{"formula": "C6H5NS4", "sg": "P2_1/c, no. 14", "xc": "r2SCAN+rVV10", "m*_DOS (electrons) [mₑ]": 10, "effective density of states for electrons at T = 300 K [cm⁻³]": 8.2e+20, "spacing of the two lowest CBs [eV]": 0.00, "hole mass [mₑ]": 4.1, "hole DOS effective mass [mₑ]": 6.6, "effective density of states for holes at T = 300 K [cm⁻³]": 4.2e+20}
{"formula": "C10H14N4O4S", "sg": "Fdd2, no. 43", "xc": "r2SCAN+rVV10", "m*_DOS (electrons) [mₑ]": 11, "effective density of states for electrons at T = 300 K [cm⁻³]": 9.4e+20, "spacing of the two lowest CBs [eV]": 0.00, "hole mass [mₑ]": 8.2, "hole DOS effective mass [mₑ]": 9.5, "effective density of states for holes at T = 300 K [cm⁻³]": 7.4e+20}